Computed values

At the r2SCAN+rVV10 level, TiRhCoSn in F-43m (remark: not the ground state) shows a DOS within ~0.4 eV of EF of 0.239 states/eV per atom, a spin polarization ratio near the Fermi energy of 74.50 % and a highest spin magnetic moment among all atomic sites of 1.640 μ_B.
At the DFT-r2SCAN level, an arsenic-on-tin substitution in RhSn2 in I4/mcm (site fraction 1/16) shows an energy of substitution of 0.46 eV.
At the DFT-PBEsol level, the Sc3Pd2Ni(10-10) surface in P-3m1 (film thickness 11.8 Å) shows a WF of 3.38 eV.
According to SCAN+rVV10, Re substituting for Ta (7-fold site) in Ta3B4 in Immm (1 in 15) (remark: doubtful: it includes the strain energy of another functional's geometry) has an energy of substitution of 1.58 eV.
At the DFT-PBEsol level, Zn substituting for Al in AuAl in I4/mcm (1 in 16) shows an energy of substitution of 0.66 eV.
At the DFT-HSE06 level, the Cd2ZnS2Te(010) surface in Cm (film thickness 8.3 Å) shows a calculated direct band gap of 2.639 eV.
According to DFT-PBEsol, a neutral native indium interstitial in InHBr in C2/m (36-atom simulation cell) has a maximum host-atom displacement Δr_max of 1.334 angstrom.
According to DFT-r2SCAN, the (10-10) surface of Mg3PtPd2Ga3 in P-62m (6.0 Å film) has a calculated energy gap of 0.00 eV.
According to vdW-DF3-opt1, a neutral Au vacancy in AuZn in P213 (32-atom cell) has a DOS within ~0.4 eV of EF of 0.280 states/eV per atom.
At the DFT-PBEsol level, the RuTlF6(11-20) surface in R-3m (film thickness 3.8 Å) shows a highest spin magnetic moment among all atomic sites of 2.076 μ_B.
According to DFT-r2SCAN, the Cu4MnSe4(001) surface in I-42m (film thickness 5.6 Å) has a DOS within ~0.2 eV of EF of 0.557 states/eV per atom, a spin polarization ratio near the Fermi energy of 75.79 % and a highest spin magnetic moment among all atomic sites of 3.817 μ_B.
According to PET-OMat-S+D3(BJ) (machine-learned potential), a selenium-on-sulfur substitution in LuSBr in Pmmn (site fraction 1/8) has an energy of substitution of 0.68 eV.